| Formula | System | Functional | Remark | Mean abs(C_Q) for ²H over 32 sites [MHz] | Lower end of the range of ²H C_Q magnitudes at 32 sites [MHz] | Maximum magnitude of the ²H quadrupolar coupling constant C_Q over 32 sites [MHz] | 1σ spread in the magnitude of C_Q(²H) across 32 sites [MHz] | Size of the quadrupole coupling C_Q of ²H (mean over the 6 sites where it's bonded to 1 Ga) [MHz] | Size of the quadrupole coupling C_Q of ²H (mean over the 5 sites where it's bonded to 1 In) [MHz] |
|---|---|---|---|---|---|---|---|---|---|
| amorphous InGaZnO4 of low density (5.24 g/cm³) | H on metal at interstitial H (charge -1) | HSE06 on r2SCAN geometries | such values missed their lab check, which had only other elements; a learned potential made the glass; some sites aren't minima in HSE06; some sites include a lasting rearrangement of the glass; most sites probably have a lower form | 0.061 | 0.030 | 0.091 | 0.015 | 0.073 | 0.052 |